{"formula": "Ir3Sn4", "case": "(10-11) film, about 7 Å thick, with Pb for the outermost Sn", "xc": "HSE06 hybrid DFT", "calculated electronic band gap [eV]": 0.00}
{"formula": "Nb3Ge2", "sg": "No. 127", "xc": "HSE06 hybrid DFT", "calculated electronic band gap [eV]": 0.00}
{"formula": "MnCo4Ni4", "case": "(100) film, about 11 Å thick (on the ordered crystal's own axes), with Pt for the outermost Ni", "xc": "HSEsol", "calculated electronic band gap [eV]": 0.00}
{"formula": "WAlO4 (110)", "sg": "No. 12", "case": "4.8 Å thick layer", "xc": "r2SCAN meta-GGA", "calculated electronic band gap [eV]": 1.30}
{"formula": "InGaSe3", "sg": "No. 11", "case": "sheet, 4L", "xc": "rVV10", "calculated electronic band gap [eV]": 0.95}
{"formula": "KNaGe2As2 (11-20)", "sg": "No. 156", "case": "7.6 Å thick layer", "xc": "HSE06 hybrid DFT", "calculated electronic band gap [eV]": 0.98}
{"formula": "K2CdSnS4 (100)", "sg": "No. 82", "case": "10.9 Å thick layer", "experiment": "bulk K2CdSnS4 (monoclinic): band gap = 2.2 eV", "xc": "vdW-DF2", "calculated electronic band gap [eV]": 1.70}
{"formula": "Pt2CuIn", "sg": "No. 139", "xc": "MS0", "calculated electronic band gap [eV]": 0.00}